When a surface In atom (bonded to 5 O, and to O of the adsorbate; 0.9 Å below the adsorbate-free surface's top heavy atom; one of 2 alike) beside reacted acetylacetone (enol) (split into C5H7O2 (on In) and H (on O)) on clean (111) facet of bixbyite-structured In2O3 (coverage 0.56 per nm²) is calculated with HSE06 ΔSCF on r2SCAN+rVV10 geometries (remark: its calibration, in a metal, may not carry over; other products may be lower), the In 3d5/2 BE (vs. E_vac of the adsorbate-free surface, one-point calibration to experiment) is 449.53 eV.